| crystal | space group | theory | volume [Å³ per atom] |
|---|---|---|---|
| Ca3 O6 Sc2 | C2/m, monoclinic | r2SCAN | 13.5 |
| Pt3AuBi8 | R-3 | r2SCAN+rVV10 | 26.1 |